DFT results

Si: the Si(001) surface with 3 P and 3 H added, and 2 Si removed, structure cf1d51 by PBEsol => relative energy (starting structure = 0) 0.03 eV